DFT results

With r2SCAN+U+rVV10, we obtain for rhombohedral VF3 (vanadium(III) fluoride) (R-3c) a density of 3.76 g/cm³. Experiment gives it a density of 3.363 g/cm³ (292 K).
Calculations on hexagonal Zr3Co3GeSi2 (P-62m) with r²SCAN yield a density of 7.04 g/cm³, an energy above competing phases of 51 meV/atom, a cohesive energy of 5.66 eV/atom and a states at Fermi level of 0.36 per eV per atom.
Calculations on tetragonal Mn13O16(PO4)2 (I-4c2) with r2SCAN+U yield a density of 4.62 g/cm³ and an energy above competing phases of 16 meV/atom.
Calculations on orthorhombic Ge2S4F (C222_1) with r2SCAN+rVV10 yield a density of 3.06 g/cm³, an energy above competing phases of 28 meV/atom and a cohesive energy of 3.78 eV/atom.
Calculations on tetragonal Co4Rh5Be3 (P4/mmm) with r²SCAN yield a density of 9.44 g/cm³, an energy above competing phases of 15 meV/atom, a cohesive energy of 5.10 eV/atom and a states at Fermi level of 0.63 per eV per atom.
With r2SCAN+rVV10, we obtain for MoGe2P6 (P-1) a density of 4.54 g/cm³, an energy above competing phases of 79 meV/atom and a cohesive energy of 4.09 eV/atom.
Calculations on hexagonal MgCoS2 (P6_3/mmc) with r2SCAN+rVV10 yield a density of 3.71 g/cm³, an energy above competing phases of 255 meV/atom and a cohesive energy of 4.08 eV/atom.
Calculations on orthorhombic LaZnSiSb (Cmcm) with r2SCAN+rVV10 yield a density of 6.44 g/cm³, an energy above competing phases of 99 meV/atom, a cohesive energy of 4.06 eV/atom and a states at Fermi level of 0.35 per eV per atom.
With r²SCAN, we obtain for monoclinic Zn3CoTaN4 (P2_1/c) a density of 7.23 g/cm³, an energy above competing phases of 83 meV/atom, a cohesive energy of 4.42 eV/atom and a states at Fermi level of 0.10 per eV per atom.
Calculations on AgAuRu2Se5 (Pca21) (no spin) with r2SCAN+rVV10 yield a density of 8.95 g/cm³, a cohesive energy of 4.10 eV/atom and a states at Fermi level of 0.157 per eV per atom.
Calculations on WNi3P5 (Pmn21) with r2SCAN+rVV10 yield a density of 7.18 g/cm³, an energy above competing phases of 103 meV/atom, a cohesive energy of 4.93 eV/atom and a states at Fermi level of 0.29 per eV per atom.
Calculations on rhombohedral SrYMnFeO6 (R3) with r2SCAN+U yield a density of 5.65 g/cm³ and an energy above competing phases of 33 meV/atom.
With r²SCAN, we obtain for tetragonal CuHfF2 (P-4) a density of 8.77 g/cm³, an energy above competing phases of 137 meV/atom, a cohesive energy of 5.48 eV/atom and a states at Fermi level of 0.32 per eV per atom.
With r²SCAN, we obtain for triclinic Ca2TaTe4 (P1) a density of 5.84 g/cm³, an energy above competing phases of 44 meV/atom, a cohesive energy of 4.27 eV/atom and a states at Fermi level of 0.14 per eV per atom.
Calculations on VNi2Bi (P63/mmc) with r²SCAN yield a density of 10.20 g/cm³, an energy above competing phases of 347 meV/atom, a cohesive energy of 3.89 eV/atom and a states at Fermi level of 0.67 per eV per atom.
Calculations on Zr2WO7 (P1) with r2SCAN+rVV10 yield a density of 6.58 g/cm³, an energy above competing phases of 29 meV/atom and a cohesive energy of 7.21 eV/atom.
Calculations on CoTa2O7 (P-1) with r2SCAN+U+rVV10 yield a density of 8.26 g/cm³ and an energy above competing phases of 67 meV/atom.
Calculations on triclinic CsK2Mg4Ga4(NO)F24·H2O (P1) with r²SCAN yield a density of 3.32 g/cm³ and a cohesive energy of 4.34 eV/atom.
Calculations on orthorhombic CuSc2O3(TeO3) (Pbca) with r2SCAN+rVV10 yield a density of 5.09 g/cm³, an energy above competing phases of 88 meV/atom and a cohesive energy of 5.62 eV/atom.
Calculations on monoclinic Mn2O(PO4) (C2/c) with r2SCAN+U yield a density of 4.04 g/cm³.
With r²SCAN, we obtain for tetragonal BaMn2PN (I4mm) a density of 5.44 g/cm³ and a cohesive energy of 4.13 eV/atom.
Calculations on NiSi3 (Cmcm) with r²SCAN yield a density of 3.55 g/cm³, an energy above competing phases of 214 meV/atom, a cohesive energy of 4.71 eV/atom and a states at Fermi level of 0.31 per eV per atom.
Calculations on orthorhombic TiGaSn (Cmmm) with r²SCAN yield a density of 7.04 g/cm³, an energy above competing phases of 116 meV/atom, a cohesive energy of 3.86 eV/atom and a states at Fermi level of 0.32 per eV per atom.
Calculations on TiFeP (Pnma) with r²SCAN yield a density of 5.93 g/cm³, an energy above competing phases of 16 meV/atom, a cohesive energy of 5.23 eV/atom and a states at Fermi level of 0.57 per eV per atom.